CdS(10$\bar{1}$0) [P6$_3$mc] on SrNb$_2$O$_6$(101) [P2$_1$/c] was studied in r²SCAN+rVV10 with HSE06 band edges, where its valence band offset (film relative to the substrate) equals 1.90 eV and its conduction band offset (film relative to the substrate) equals -0.42 eV.